First-principles data

compound  system  functional  remark  result
Si-Si scission by OH⁻(aq) (Si model cluster: SiH₂(OH)-SiH₂OH)  3 further explicit waters, etchant at 1 mol/L, associative path  PBE0-D3(BJ)/SMD//B3LYP-D4  this method missed its lab check  Gibbs energy of the product complex relative to the separated reactants (25 °C) -129.6 kJ/mol
AlMe3 adsorbed on Si0.5Ge0.5(100)-(2×1), with one H on each dimer atom  coverage 0.82 per nm², intact  r²SCAN+rVV10  one random arrangement of the alloy; at best metastable, as a reacted form is lower in r2SCAN+rVV10  net Bader charge on the adsorbate -0.01 e; vacuum level shift on adsorption 0.27 eV
CH₃O* on Mo(321)  1.11 nm² cell  optB88-vdW//rev-vdW-DF2  the surface itself rearranges; a forced packing, past saturation  mean formation energy per adsorbate (16.2 per nm², against CH4(g), H2O(g) and H2(g)) 0.90 eV
amorphous phase of In-Ga-Zn-O with 2:1:3 cation stoichiometry  O atom (bonded to 1 In, 1 Ga and 1 Zn; 3.91 Å from the defect) at interstitial H (charge -1; as a hydroxyl; nearest metals Zn at 2.5 Å, Zn at 2.5 Å, Zn at 2.6 Å, In at 2.7 Å and In at 2.7 Å)  r2SCAN meta-GGA  such values missed their lab check; a learned potential made the glass; metals trap two of the electrons, and in HSE06 such forms are almost never as stable as charge +1; includes a lasting rearrangement of the glass  quadrupole coupling C_Q of ¹⁷O 4.91 MHz; field-gradient asymmetry η 0.49
bare Cu(111)  ordered monolayer of the carboxylic acid C9H18O2 (R-COOH → RCOO* + ½ H2, R = octyl)  r²SCAN+rVV10 on rev-vdW-DF2 geometries  this kind of calculation missed its lab check  packing density with the lowest energy per molecule (out of 3.64, 4.55 and 5.21) 4.55 molecules/nm²
Si_Al substitutional defect at the 180° DW on (10-10) in wz-AlN  the zigzag inversion boundary IDB*, at +2% biaxial strain across the polar axis, charge +1, one defect per 93 Å² of wall, wall moving held flat  r²SCAN+rVV10  not checked against measurements  barrier for the same area of wall without the defect 2.525 eV
isolated Ga⁰–Bi⁰ atom pair  lowest electronic state found, spin-unrestricted  scalar-relativistic ωB97M-V  unlike r2SCAN's  net number of unpaired spins (0.4 Å apart) 2; net number of unpaired spins (0.45 Å apart) 2; net number of unpaired spins (0.5 Å apart) 2; net number of unpaired spins (0.6 Å apart) 0.00
[La(OH)₄(H₂O)]⁻ dissolved in water  distorted trigonal bipyramidal, singlet  ωB97M-V/SMD//B3LYP-D4 with no outer waters  -  lowest Wiberg bond order from La to hydroxide 0.54; highest Wiberg bond order from La to hydroxide 0.60; Wiberg bond order from La to water 0.18
CH₄ on Si(100)-(2×1) where every dimer carries one NH₂ on one atom and one H on the other, the NH₂ always on the same side of the row  coverage 0.85 per nm², intact  ωB97M-V//r²SCAN+rVV10  not checked against measurements  adsorption energy (negative if bound) -0.14 eV
rearranged, fluorinated (-111) surface of monoclinic HfO₂ with fluorine on it, after exchange of 2.3 oxygen atoms per square nanometer for 2 F each  reaction O(surface) + 2 HF(g) → 2 F(surface) + H2O(g), 1.31 nm² cell  rev-vdW-DF2//r²SCAN+rVV10  not checked against measurements; a rebuilt layer, which a real surface needn't reach  mean reaction energy (from zero up to this coverage) -1.22 eV; mean reaction energy (from 1.5 per nm² up to this coverage) -1.32 eV
gaseous WHF4⁻  triplet, anion of: tetrafluorohydridotungsten  r²SCAN-D4//ωB97X-D3(BJ)  the singlet is spin-contaminated, so the true gap is probably about twice this  electronic energy of the singlet relative to the triplet 0.38 eV
amorphous InGaZnO4 (cooled at 270 K/ps)  In atom (bonded to 5 O and 1 H; to 6 O without the defect; 1.93 Å from the defect) at an O vacancy holding one H (charge -1; as H on metal; the missing O was bonded to 1 In, 1 Ga and 1 Zn; nearest metals Zn at 1.6 Å, In at 2.0 Å, Ga at 2.5 Å, Zn at 3.1 Å and Zn at 3.5 Å)  LAK on r²SCAN geometries  such values missed their lab check, which had only other elements; a learned potential made the glass; it may ionize in a larger cell; metals trap two of the electrons, and in HSE06 such forms are almost never as stable as charge +1; includes a lasting rearrangement of the glass  quadrupole coupling C_Q of ¹¹⁵In 189 MHz